We ran r2SCAN+rVV10 on an isolated H2 molecule on unsupported graphene with a V_6 pore (one hexagon removed) lined by 6 N atoms in place of C (at the transition state for permeation) (remark: the molecule can also react with the sheet) and found that its aperture expansion (mean in-plane nearest-neighbor displacement away from the guest) is 0.01 Å, its largest shift in position of a sheet atom is 0.01 Å, its distortion energy of the sheet is 0.00 eV and its total magnetic moment μ_tot (spin contribution) is 0.00 Bohr magnetons.